Ga-Zn-O in the amorphous phase (Ga:Zn at. ratio 5:1), Ga atom (bonded to 4 O; 3.30 Å from the defect) at an O vacancy holding two H (charge +2; as one H on metal and a hydroxyl; the missing O was bonded to 2 Ga and 1 Zn; nearest metals Ga at 1.8 Å, Ga at 2.1 Å, Zn at 2.5 Å, Ga at 2.9 Å and Ga at 3.1 Å); r2SCAN (remark: not checked against measurements; a learned potential made the glass; without the cell's charged background, about 0.2 eV higher per unit of positive charge; with the core hole its sign may differ); initial-state Ga 1s core-level shift (CLS) from the mean Ga binding energy in the defect-free film 0.23 eV; initial-state contribution to the Ga 1s binding energy shift, referenced to the same atom with no defect present 0.20 eV
amorphous indium gallium zinc oxide with an atomic ratio of In:Ga:Zn = 1:4:1, Ga atom (with a share of the trapped electrons; neighbours O at 1.86, 1.87 and 2.03 Å; nearest metal Ga at 2.60 Å; 2.44 Å from the defect) at interstitial H (charge -1; as a hydroxyl; nearest metals Ga at 2.4 Å, Ga at 2.4 Å, Ga at 2.5 Å, In at 2.6 Å and Ga at 2.8 Å); r2SCAN (remark: not checked against measurements; a learned potential made the glass; metals trap two of the electrons, and in HSE06 such forms are almost never as stable as charge +1; includes a lasting rearrangement of the glass; without the cell's charged background, about 0.2 eV higher per unit of positive charge; with the core hole its sign may differ); initial-state Ga 1s core-level shift (CLS) from the mean Ga binding energy in the defect-free film -0.03 eV; initial-state contribution to the Ga 1s binding energy shift, referenced to the same atom with no defect present 0.21 eV
In-Ga-O in the amorphous phase (In:Ga at. ratio 1:5), Ga atom (bonded to 4 O; 3.39 Å from the defect) at an O vacancy (charge 0; the missing O was bonded to 2 In and 2 Ga; nearest metals Ga at 1.0 Å, Ga at 2.2 Å, In at 2.2 Å, In at 2.8 Å and Ga at 3.2 Å); r2SCAN (remark: not checked against measurements; a learned potential made the glass; with the core hole its sign may differ); initial-state Ga 1s core-level shift (CLS) from the mean Ga binding energy in the defect-free film 0.31 eV; initial-state contribution to the Ga 1s binding energy shift, referenced to the same atom with no defect present 0.05 eV
Ga₂O₃ in the amorphous state, Ga atom (bonded to 4 O; 3.89 Å from the defect) at an O vacancy with one H 2.6 Å away (charge -1; as H on metal; the missing O was bonded to 4 Ga; the metals nearest to the vacant site are Ga at 1.5 Å, Ga at 1.8 Å, Ga at 2.3 Å, Ga at 2.3 Å and Ga at 3.3 Å); r2SCAN (remark: not checked against measurements; a learned potential made the glass; metals trap two of the electrons; without the cell's charged background, about 0.2 eV higher per unit of positive charge; with the core hole its sign may differ); initial-state Ga 1s core-level shift (CLS) from the mean Ga binding energy in the defect-free film -0.38 eV; initial-state contribution to the Ga 1s binding energy shift, referenced to the same atom with no defect present 0.06 eV